At the transition-state theory on HSE06-D3(BJ)//r²SCAN+rVV10 with a ωB97M-V cluster correction level, the etch step (*O)SiCl3 + HCl(g) → *OH + SiCl4(g) (HCl breaking the last Si-O back bond; once the site has reacted with 2 HCl) on α-cristobalite SiO2(101) with a surface chlorine density of 4.9 nm⁻² (1.63 nm² cell) (remark: r2SCAN+rVV10 missed its lab check on barriers) shows a log10 of the rate of crossing the barrier in s⁻¹ (from the gas at 1 Torr, per free site, 25 °C) of -20.9, a log10 of the rate of crossing the barrier in s⁻¹ (from the gas at 1 Torr, per free site, 250 °C) of -11.1, a log10 of the rate of crossing the barrier in s⁻¹ (from the gas at 1 Torr, per free site, 600 °C) of -5.8, a log10 of the rate constant of crossing the barrier in s⁻¹ (from the adsorbed state, 25 °C) of -15.4 and a log10 of the rate constant of crossing the barrier in s⁻¹ (from the adsorbed state, 250 °C) of -4.3.
According to ωB97M-V//r²SCAN+rVV10, the etch step *HfF4 + *O + HF(g) + HF(g) → *HfF4-F + *O-H + HF(g) (HF splitting its H-F bond over HfF4 and O, with a second HF as the proton's relay) on fluorinated monoclinic HfO2(-111), with 18.3 F per nm² (at a site where one Hf atom starts bonded to O at 1.96, O at 1.98, O at 2.22, F at 2.01, F at 2.05, F at 2.14, F at 2.34 Å, 1.31 nm² cell) (remark: not checked against measurements; an adsorbed atom ends beneath the surface; other bonds change too; the surface is metastable, as it has a lower form) has a reaction energy (from the separated reactants to the separated products, at the best site found) of -0.06 eV.